Q: What does r²SCAN+rVV10 on rev-vdW-DF2 geometries give for an ordered monolayer of the thiol C4H10S (R-SH → RS* + ½ H2, R = butyl) on bare (0001)-oriented cobalt surface (3.81 molecules/nm², 1 per cell) (remark: not checked against measurements)?
A: The reaction energy per molecule (from the uncoated surface and the gas, negative if favourable) is -1.99 eV and the work function of the uncoated surface is 5.12 eV.

Task: estimate the transition-state theory on optB88-vdW//r²SCAN+rVV10 result for the reaction RuO4 → RuO3* + O* at a full inhibitor layer of C6H6 (bound by C6H6 → C6H6*; 2.5 per nm²) on Ru (0001), bare (1.57 nm² supercell, gas pressure 10 Pa) (remark: not checked against measurements; an upper limit; the inhibitors move aside, over an unknown barrier; with estimated vibrations).
Answer: log10 of the reaction probability per collision (250 °C) 0.0

Task: estimate the optB88-vdW//rev-vdW-DF2 result for the step in which adsorbed WHO2Cl and adsorbed H react to give adsorbed WO2Cl and adsorbed H2 on W(110) (remark: this method puts whole depositions too far uphill).
Answer: reaction energy (each species adsorbed separately) 0.55 eV

Q: What does B2GP-PLYP-D3(BJ)//ωB97X-D3(BJ) give for the gas-phase dissociation CH2SiH3 → SiH2CH2 + H (parent molecule: silylmethyl radical) (remark: not checked against measurements)?
A: The bond dissociation energy at 0 K is 2.36 eV.

Task: estimate the DFT (r2SCAN) result for an O atom (bonded to 3 Hf at 2.11 to 2.13 Å; 2.7 Å from the defect's centre; 4.3 Å into the amorphous HfO2 from the electrode's outer plane) at H on O's site (2.1 Å into the amorphous HfO2 from the electrode's outer plane) in a stack of amorphous layers of HfO2 and SiO2 between TiN(001) contacts with 1.7 × 10¹⁴ cm⁻² of additional oxygen (remark: one small model of the interface).
Answer: Bader charge of O (ground state) -1.34 e and gain of electrons on the atom with a core hole (in the bands within about 1 eV of the Fermi level) 0.00

Q: What does r²SCAN+rVV10 give for the removal of one surface atom as TaO2(g) on initially bare cubic TaN(100), after replacing 2.6 N per nm² by O (simulation cell with a 0.77 nm² cross-section parallel to the surface) (remark: not checked against measurements; a rebuilt layer, which a real surface needn't reach; an upper bound; r2SCAN+rVV10's magnetism here may be an artefact; the starting surface has a lower form)?
A: The removal energy (at the easiest site found, with any ligands taken from the surface) is 7.06 eV.

Task: estimate the optB88-vdW//rev-vdW-DF2 result for Al(C2H5)3F* + IrF5* -> Al(C2H5)2F* + Ir(C2H5)F5* on Al/Ir-terminated IrAl (110) (remark: the same calculation in rev-vdW-DF2 missed its lab check; a bond is so stretched that an adsorbate may be little more than its pieces; a lower path, on which other bonds change too, may exist; a lower minimum lies just before the saddle; only an estimate, as no saddle converged; further bonds break past the saddle).
Answer: activation barrier from the separately adsorbed reactants 2.19 eV

Task: estimate the HSE06-D3(BJ)//r²SCAN+rVV10 result for the reaction O-H* + Ru(tmm)(CO)3 → O-Ru(CO)3(tmm·H)* (Ru(tmm)(CO)3 = tricarbonyl(trimethylenemethane)ruthenium) at a full inhibitor layer of benzotriazole (bound by benzotriazole + OH* → C6H4N3* + H2O; 2.1 per nm²), less one molecule per cell, on a-SiO2 (4.1 OH/nm²) (cell footprint 1.45 nm²) (remark: not checked against measurements; a lower path may exist; one patch of a glass that a learned potential made; the reference layer relaxed to a lower form; the slab has a lower form).
Answer: transition-state energy (relative to the separated reactants) 0.90 eV, activation barrier (from the adsorbed state) 1.67 eV and shift of the transition-state energy by the inhibitor (inhibited less uninhibited surface, each at its best site) 0.78 eV